DFT results

formula  case  theory  remark  result
bulk ZnTe (F-43m) in which 1.56% of the zinc sites are occupied by sodium (impurity density 2.8×10²⁰ cm⁻³)  periodic doping, neutral charge state, lattice vectors held at pristine r2SCAN+rVV10 values, SOC off  r²SCAN  not checked against measurements  L-valley energy relative to the conduction band minimum in the undoped host 0.355 eV; L-valley energy relative to the conduction band edge (doped minus undoped) -0.002 eV
GaP (space group F-43m) doped with Ge to 1.5×10²¹ cm⁻³ (6.25% substitution of P)  periodically doped with neutral impurities, r2SCAN cell parameters from before doping, excluding SOC  TASK on r2SCAN geometries  not checked against measurements  L-valley energy relative to the conduction band minimum in the undoped host 0.239 eV; L-valley energy relative to the conduction band edge (doped minus undoped) -0.016 eV; energy of the zone-centre electron valley measured from the conduction-band edge, without doping 0.808 eV; change with doping in the energy of the zone-centre valley relative to the conduction band edge 0.037 eV
SiGe (space group F-43m) doped with Mn to 1.5×10²¹ cm⁻³ (6.25% substitution of Si)  ordered alloy, neutral dopants in a periodic supercell, undoped r2SCAN lattice parameters, without SOC  HSE06 on r2SCAN geometries  not checked against measurements; its carriers are neither clearly free nor bound  L-valley energy relative to the conduction band minimum in the undoped host 0.426 eV